Calculated properties

According to optB88-vdW//rev-vdW-DF2, the splitting of surface-bound (CH$_3$)$_3$CNH$_2$ into surface-bound CH$_3$C(CH$_2$)(CH$_3$)NH$_2$ and one hydrogen adatom on iridium (111) precovered with methylcyclopentadienyl at an areal density of 1.9 nm⁻² (in-plane cell area 1.61 nm²) (remark: the same calculation in rev-vdW-DF2 missed its lab check on clean surfaces' barriers; the clean surface's cell may differ in width) has an energy of the transition state less that on the clean surface, both relative to the gas of 0.45 eV.

According to RPBE//rev-vdW-DF2, the surface step Ru(acac)3* → Ru(CH$_3$C(O)CHC(CH$_2$)O)(acac)2* + H* on a slab of Ru(10-15) carrying 5.9 preadsorbed CO per nm² (1.69 nm² cell, acac: acetylacetonate) has an energy of the transition state less that on the clean surface, both relative to the gas of 3.15 eV.

According to optB88-vdW//rev-vdW-DF2, the WCl$_6$* → WCl$_5$* + Cl* step on Si-terminated t-WSi$_2$(112) at a N(CH$_3$)$_2$ precoverage of 3.2 nm⁻² (in-plane cell area 1.24 nm²) (remark: the same calculation in rev-vdW-DF2 missed its lab check on clean surfaces' barriers) has an energy of the transition state less that on the clean surface, both relative to the gas of 0.05 eV.

According to rev-vdW-DF2, the reaction MoO2(acac)2* → MoO2(acac)* + acac* on Mo(110) precovered with 14.3 Zn per nm² (1.75 nm² cell, acac: acetylacetonate) (remark: this method missed its lab check on clean surfaces' barriers; DFT didn't follow the whole path; it binds differently on the clean surface) has an energy of the transition state less that on the clean surface, both relative to the gas of 5.35 eV.